Simulation summary

crystal; symmetry; case; theory; remark; isotropic ²⁹Si hyperfine coupling a [MHz]; axial ²⁹Si hyperfine coupling b (A∥ = a + 2b) [MHz]
α-quartz silica; #154; V(Si)–P(Si) complex, charge 0, spin 1/2, about C1 symmetry, nucleus: Si with 4 O at 1.60 to 1.69 Å, 2.44 Å from the atom with the most spin; r2SCAN on HSE06 geometries; the isotropic part lacks core polarization; 12.0; 0.73
diamond cubic Si; Fd-3m; Co on Si's site, charge 0, spin 1/2, about C3v symmetry, nucleus: Si with 4 Si at 2.34 to 2.36 Å, 3.91 Å from the atom with the most spin, mean of 3 alike; r2SCAN on HSE06 geometries; "not fully relaxed; may be spin-contaminated; the isotropic part lacks core polarization"; -23.3; -3.78
4H-silicon carbide; -; Oᵢ–F(C) complex, 4H polytype, charge 0, spin 1/2, on the quasi-cubic site of C, about Cs symmetry, nucleus: Si with 4 C at 1.89 to 1.91 Å, 3.15 Å from the atom with the most spin; r2SCAN on HSE06 geometries; "probably depends on the cell's size; the isotropic part lacks core polarization"; -106; -0.74
disilicon dinitride oxide (Si₂N₂O); #36; Fe(Si), charge -1, spin 5/2, about C1 symmetry, nucleus: Si with 1 O at 1.58 Å and 3 N at 1.73 to 1.74 Å, 3.18 Å from the atom with the most spin; r2SCAN on HSE06 geometries; the isotropic part lacks core polarization; -5.68; -0.77
β-silicon nitride; #176; V(Si), charge 0, spin 1, about Cs symmetry, nucleus: Si with 4 N at 1.71 to 1.74 Å, 1.71 Å from the atom with the most spin, mean of 2 alike; HSE06 hybrid DFT; the isotropic part lacks core polarization; 14.8; -0.34